Formula & Symmetry & Method & Calculated band gap [eV] \\
\hline
monoclinic Ti$_7$Mn$_2$ & C2/m & HSE06 & 0.00 \\